First-principles data

Au5Sn2Sb2 (No. 12), neutral Sn antisite on the Sb site (Sn_Sb), 27-atom cell | HSE06 hybrid DFT | density of states within about 0.4 eV of the Fermi level: 0.323 states/eV per atom
Nb3V2CN4 (No. 156), Ta-for-Nb substitution (Ta_Nb) (site 1 of 3), 1 in 12 | r2SCAN+SOC | substitution energy: -0.04 eV
W3B (No. 63) | r2SCAN meta-GGA | density of states within about 0.2 eV of the Fermi level: 0.491 states/eV per atom
MnFe6Co7 (No. 10) | PET-OMat-S (machine-learned potential) | energy of formation: 0.00 eV per atom
In2GaAl3Sb6 (No. 156), neutral Ga self-interstitial (Ga_i), 36-atom cell, from the pure elements | PET-OMat-S (machine-learned potential) | defect formation energy: 1.26 eV
SrO3 (No. 41), (100) facet, 11.7 Å film | DFT (PBEsol) | ionization potential: 4.06 eV
ordered In0.5Al0.5As0.5Sb0.5 (No. 156), (11-20) facet, 10.8 Å film | HSE06 hybrid DFT | ionization potential: 5.17 eV
ordered CdS0.6Se0.4 (No. 8), Te-for-S substitution (Te_S) (site 1 of 2), 1 in 9 | r2SCAN meta-GGA | lattice constant a: 7.371 Å | lattice constant b: 21.32 Å | lattice constant c: 4.258 Å | mean distance from the doped site to its 4 nearest neighbours: 2.791 Å | change in volume per atom: 2.249 %
NbPtNi4 (No. 216) | DFT-LDA | theoretical band gap: 0.00 eV
VNiGe (No. 11) | DFT-LDA (remark: doubtful: it includes the strain energy of another functional's geometry) | energy of formation: -0.31 eV per atom
BaMgBiF (No. 129), S-for-F substitution (S_F), 1 in 8 | r2SCAN+D3(BJ) (remark: doubtful) | net spin moment of the cell: 0.993 μB
Bi5As3Se12 (No. 6) | r2SCAN meta-GGA (remark: doubtful: it relaxed to a cell whose proportions differ from the given one's by over 8%) | volume: 28.8 Å³ per atom